Q: What does r²SCAN+rVV10 give for the (130) surface of CsYHgS3 (Cmcm)?
A: The semilocal ionization energy is 5.15 eV and the χ (semilocal DFT) is 2.67 eV.

Task: estimate the r²SCAN+rVV10 result for the Tl2PbMo2O8(11-20) surface (R-3m, No. 166) (against: GaAs) (remark: the crystal distorts in a learned potential).
Answer: semilocal ionization energy 6.74 eV and χ (semilocal DFT) 3.28 eV